formula	system	functional	remark	result
Ru-substituted hexagonal MoSi2(10-11) (one Mo site, 2.4 Å below the Si-terminated surface)	-	BEEF-vdW on rescaled rev-vdW-DF2 geometries	the same calculation in rev-vdW-DF2 missed its lab check on pure metals	reaction energy ΔE for host + Ru(s) → Ru-substituted host + Mo(s) -0.29 eV; segregation energy E_seg with respect to the same type of site at a depth of 4.6 Å (negative if this site is favoured) -0.45 eV
one Mg atom filling a single Ti vacancy 1.0 Å beneath the Si-terminated (111) facet of TiSi2 (C54)	cell edges a₀ < b₀ < c₀	BEEF-vdW on rescaled rev-vdW-DF2 geometries	the same calculation in rev-vdW-DF2 missed its lab check on pure metals; the clean surface is partly reconstructed	reaction energy ΔE for host + Mg(s) → Mg-substituted host + Ti(s) 1.76 eV; segregation energy E_seg with respect to the same type of site at a depth of 4.7 Å (negative if this site is favoured) -1.09 eV
Hf substituting for one Rh atom in the first layer of the Rh(111) surface	-	rev-vdW-DF2	this method missed its lab check on pure metals	reaction energy ΔE for host + Hf(s) → Hf-substituted host + Rh(s) -2.63 eV; segregation energy E_seg with respect to the same type of site at a depth of 4.3 Å (negative if this site is favoured) -0.21 eV
H in place of one Si atom 0.3 Å below the Ni/Si-terminated NiSi(111) surface	axes b < a < c, H sits at the side of the vacancy, whose formation is included	RPBE on rescaled rev-vdW-DF2 geometries	the same calculation in rev-vdW-DF2 missed its lab check on pure metals	substitution energy (H taken from gaseous ½ H2, Si returned to solid Si) 0.93 eV; segregation energy E_seg with respect to the same type of site at a depth of 4.9 Å (negative if this site is favoured) -0.69 eV
S substituting for one Ru atom in the first layer of the Ru(10-10) surface	-	RPBE on rescaled rev-vdW-DF2 geometries	the same calculation in rev-vdW-DF2 missed its lab check on pure metals; metastable, as the impurity lies lower away from the site	substitution energy of S for Ru (S referenced to gas-phase H2S minus H2, Ru to solid Ru) -0.70 eV; segregation energy E_seg with respect to the same type of site at a depth of 4.6 Å (negative if this site is favoured) -3.10 eV
Ag in place of one Mo atom in the top plane of the Mo(110) surface	-	BEEF-vdW on rescaled rev-vdW-DF2 geometries	the same calculation in rev-vdW-DF2 missed its lab check on pure metals	reaction energy ΔE for host + Ag(s) → Ag-substituted host + Mo(s) 0.22 eV; segregation energy E_seg with respect to the same type of site at a depth of 4.4 Å (negative if this site is favoured) -1.79 eV
Hf in place of one Si atom 4.5 Å below the Si-terminated CoSi2(111) surface	-	RPBE on rescaled rev-vdW-DF2 geometries	the same calculation in rev-vdW-DF2 missed its lab check on pure metals; the thin clean slab is slightly more stable with its upper planes slid	reaction energy ΔE for host + Hf(s) → Hf-substituted host + Si(s) 0.41 eV; segregation energy E_seg with respect to the same type of site at a depth of 6.1 Å (negative if this site is favoured) -0.01 eV